DFT results

Sr2Ag2Zn intermetallic (No. 12) was studied in DFT (PBEsol), where its volume equals 26.0 A^3/atom.
Within r2SCAN+SOC, the Br_{S} defect (next to 2 Ca and 4 Sn) in calcium tin sulfide CaSn3S4 (No. 65) (1 out of 16) (remark: doubtful: it includes the strain energy of another functional's geometry) is found to have an energy of substitution of 0.54 eV.
Within BEEF-vdW, the neutral Ca_{Mg} defect (14-fold site) in CaMg6Cu6 intermetallic (No. 191) (39 atoms/cell) is found to have a density of states within about 0.4 eV of the Fermi energy of 0.420 states/eV per atom.
The (11-20) facet of CrMo2CN2 (No. 187) (7.0 Å slab) was studied in r2SCAN+rVV10, where its work function Φ equals 4.52 eV.
Within DD-r2SCANH, the cadmium manganese oxide Cd2Mn3O8 (No. 12) (remark: not the ground state) is found to have a calculated widest DOS gap near the Fermi level EF of 3.062 eV, a calculated energy gap between occupied and unoccupied states of 3.062 eV and a highest spin moment of any atom of 2.988 μ_B.
A neutral Os interstitial in RuOsTe4 (P2/m) (24-atom cell) was studied in BEEF-vdW, where its calculated energy gap between occupied and unoccupied states equals 0.000 eV.
Within v2-sregTM, the niobium gallium fluoride NbGaF6 (No. 225) (remark: doubtful) is found to have a me* of 5.74 mₑ.
Within MS1, the In_{Sn} defect in SnPtS2Se2 (No. 5) (1 out of 4) is found to have a calculated energy gap between occupied and unoccupied states of 0.000 eV.
Within DFT (LDA), the calcium nickel oxide CaNi4O8 (No. 166) is found to have a density of states within about 0.4 eV of the Fermi energy of 0.596 states/eV per atom, a spin polarization around the Fermi energy of 29.49 % and a highest spin moment of any atom of 1.123 μ_B.
the yttrium zirconium germanide YZrGe (No. 129) was studied in HSE12s, where its calculated band gap equals 0.00 eV.
The Cu_{Ge} defect in γ-Mg2GeO4 (doped with 12.5% copper) was studied in PBEsol+DMFT, where its maximum dynamically screened moment of a d shell in the paramagnetic state equals 1.100 μ_B and its largest unscreened (instantaneous) d-shell local moment equals 1.298 μ_B.
The Au_{Co} defect in Heusler TaCo2Al (1 out of 16) was studied in DFT (PBEsol), where its density of states within about 0.4 eV of the Fermi energy equals 0.598 states/eV per atom, its spin polarization around the Fermi energy equals -8.10 %, its total magnetic moment per cell equals 14.01 μ_B and its highest spin moment of any atom equals 1.027 μ_B.
Within PBEsol+D3(BJ), the neutral N_{P} defect (site 2 of 4) in Ga6AlN3P4 (No. 160) (56-atom simulation cell, with respect to the elemental phases) (remark: doubtful: it includes the strain energy of another functional's geometry) is found to have a ΔEf of -0.11 eV.
Within DFT (r2SCAN), the Ru_{Rh} defect in CrRh3 intermetallic (No. 221) (1 out of 24) (remark: doubtful) is found to have an energy of substitution of 0.29 eV.
CuAg3Sb4S8 (No. 6) was studied in r2SCANh, where its calculated band gap equals 1.70 eV.
Within mBEEF, MoCrMnAl (F-43m) (remark: doubtful) is found to have a density of states within about 0.4 eV of the Fermi energy of 0.567 states/eV per atom, a spin polarization around the Fermi energy of -90.12 % and a highest spin moment of any atom of 1.933 μ_B.